[PBE] cubic Ba3 S6 W1 (Fm-3m): formation energy per atom = -1.24 eV/atom
[PBEsol] orthorhombic As1 Cs1 I4 (Cmmm): formation energy per atom = -0.74 eV/atom